Q: What does r2SCAN with semicore states give for the 102 O atoms in amorphous 3:2:1 indium-gallium-zinc oxide (defect-free, quenched sample 5) (remark: such values missed their lab check; a learned potential made the glass)?
A: The mean size of the quadrupole coupling C_Q of ¹⁷O (over all) is 3.62 MHz, the mean size of the quadrupole coupling C_Q of ¹⁷O (over the 48 bonded to 3 metals) is 4.79 MHz, the mean size of the quadrupole coupling C_Q of ¹⁷O (over the 51 bonded to 4 metals) is 2.58 MHz and the mean size of the quadrupole coupling C_Q of ¹⁷O (over the 3 bonded to 5 metals) is 2.46 MHz.

Q: What does r2SCAN with semicore states give for the 90 O atoms in amorphous 5:1:6 indium-gallium-zinc oxide (defect-free, quenched sample 7) (remark: such values missed their lab check; a learned potential made the glass)?
A: The mean size of the quadrupole coupling C_Q of ¹⁷O (over all) is 3.04 MHz, the mean size of the quadrupole coupling C_Q of ¹⁷O (over the 20 bonded to 3 metals) is 4.42 MHz and the mean size of the quadrupole coupling C_Q of ¹⁷O (over the 69 bonded to 4 metals) is 2.65 MHz.

Task: estimate the r2SCAN with semicore states result for the 91 O atoms in amorphous 2:1:2 indium-gallium-zinc oxide (defect-free, quenched sample 6) (remark: such values missed their lab check; a learned potential made the glass).
Answer: mean size of the quadrupole coupling C_Q of ¹⁷O (over all) 3.36 MHz, mean size of the quadrupole coupling C_Q of ¹⁷O (over the 39 bonded to 3 metals) 4.51 MHz and mean size of the quadrupole coupling C_Q of ¹⁷O (over the 52 bonded to 4 metals) 2.49 MHz

Task: estimate the r2SCAN with semicore states result for the 108 O atoms in amorphous In-Ga-O with In:Ga = 1:2 (defect-free, quenched sample 7) (remark: such values missed their lab check; a learned potential made the glass).
Answer: mean size of the quadrupole coupling C_Q of ¹⁷O (over all) 4.54 MHz, mean size of the quadrupole coupling C_Q of ¹⁷O (over the 82 bonded to 3 metals) 5.00 MHz and mean size of the quadrupole coupling C_Q of ¹⁷O (over the 24 bonded to 4 metals) 2.86 MHz

Task: estimate the r2SCAN with semicore states result for the 84 O atoms in amorphous 1:3:6 indium-gallium-zinc oxide (defect-free, quenched sample 8) (remark: such values missed their lab check; a learned potential made the glass).
Answer: mean size of the quadrupole coupling C_Q of ¹⁷O (over all) 3.74 MHz, mean size of the quadrupole coupling C_Q of ¹⁷O (over the 47 bonded to 3 metals) 4.72 MHz and mean size of the quadrupole coupling C_Q of ¹⁷O (over the 37 bonded to 4 metals) 2.51 MHz

Q: What does LAK on r2SCAN geometries give for the 102 O atoms in amorphous In-Zn-O with In:Zn = 5:1 (defect-free, quenched sample 4) (remark: such values missed their lab check; a learned potential made the glass)?
A: The mean size of the quadrupole coupling C_Q of ¹⁷O (over all) is 2.80 MHz, the mean size of the quadrupole coupling C_Q of ¹⁷O (over the 26 bonded to 3 metals) is 4.13 MHz and the mean size of the quadrupole coupling C_Q of ¹⁷O (over the 74 bonded to 4 metals) is 2.34 MHz.

Task: estimate the r2SCAN with semicore states result for the 102 O atoms in amorphous 1:4:1 indium-gallium-zinc oxide (defect-free, quenched sample 6) (remark: such values missed their lab check; a learned potential made the glass).
Answer: mean size of the quadrupole coupling C_Q of ¹⁷O (over all) 4.88 MHz, mean size of the quadrupole coupling C_Q of ¹⁷O (over the 86 bonded to 3 metals) 5.18 MHz and mean size of the quadrupole coupling C_Q of ¹⁷O (over the 14 bonded to 4 metals) 2.97 MHz

Q: What does r2SCAN with semicore states give for the 84 O atoms in amorphous Ga-Zn-O with Ga:Zn = 1:2 (defect-free, quenched sample 4) (remark: such values missed their lab check; a learned potential made the glass)?
A: The mean size of the quadrupole coupling C_Q of ¹⁷O (over all) is 3.62 MHz, the mean size of the quadrupole coupling C_Q of ¹⁷O (over the 39 bonded to 3 metals) is 4.76 MHz and the mean size of the quadrupole coupling C_Q of ¹⁷O (over the 45 bonded to 4 metals) is 2.63 MHz.